{"formula": "InSb (F-43m) with Ge on 3.12% of the In sites (4.5×10²⁰ cm⁻³)", "case": "periodic array of neutral dopants, at the undoped r2SCAN+rVV10 lattice, site symmetry -43m", "xc": "r²SCAN", "remark": "not checked against measurements", "average bond length around Ge [angstrom]": 2.730, "off-site displacement of the germanium atom [angstrom]": 0.00, "average nearest-neighbor distance of the replaced atom in the undoped crystal [angstrom]": 2.824}